Within HSE, V_O near the orthorhombic Hf$_{0.5}$Zr$_{0.5}$O$_2$(100)/amorphous SiO$_2$ interface (o-Hf$_{0.5}$Zr$_{0.5}$O$_2$, 3.0 Å from interface 1, 2×Hf + 2×Zr coordination) (remark: one site in one model; a nearby site is lower; a lower state of another sort isn't counted; this method missed its lab check; includes rebonding) is found to have a vertical level above valence band of orthorhombic Hf0.5Zr0.5O2 (charge +2 to +1) of 5.23 eV, a reorganization energy in the final charge state, q = +2 → +1 of 1.17 eV, a vertical level above valence band of orthorhombic Hf0.5Zr0.5O2 (charge +1 to +2) of 2.66 eV, a reorganization energy in the final charge state, q = +1 → +2 of 1.40 eV and a mass-weighted displacement ΔQ between charge states +2 and +1 of 6.8 amu^½ Å.
V_O near the orthorhombic Hf$_{0.5}$Zr$_{0.5}$O$_2$(100)/amorphous Al$_2$O$_3$ interface (layer: amorphous Al$_2$O$_3$, distance from interface 1: 0.0 Å, bonded atoms: 2 Al + 1 Hf + 1 Zr) was studied in HSE (remark: one site in one model; a lower structure may be missing; this method missed its lab check; includes rebonding), where its vertical level above valence band of orthorhombic Hf0.5Zr0.5O2 (charge +2 to +1) equals 5.62 eV, its reorganization energy in the final charge state, q = +2 → +1 equals 1.39 eV, its vertical level above valence band of orthorhombic Hf0.5Zr0.5O2 (charge +1 to +2) equals 2.78 eV, its reorganization energy in the final charge state, q = +1 → +2 equals 1.45 eV and its mass-weighted displacement ΔQ between charge states +2 and +1 equals 7.8 amu^½ Å.